Computed values

At the strained cells' levels (r2SCAN, without spin-orbit coupling) level, SnCaBa (space group Pnma, no. 62) (temperature: 600, bands: hse06, carriers: electrons, doping: 19) shows a deformation potential Ξ of the conduction band of 2.8 eV.
At the r2SCAN+U level, VCrGaO$_{4}$F (space group C2/m, no. 12) shows a computed minimum vertical gap between the valence and conduction bands of 1.54 eV.
According to r2SCAN, the (0001) surface of ScAlTeO6 (space group P-31c) has a surface energy σ of 1.50 J/m².
At the strained cells' levels (r2SCAN, without spin-orbit coupling) level, Ni$_{3}$Cd$_{2}$O$_{8}$ (space group C2/m, no. 12) (temperature: 600, bands: hse06, carriers: holes, doping: 19) shows a deformation potential E$_{def}$ of the valence band of 1.6 eV.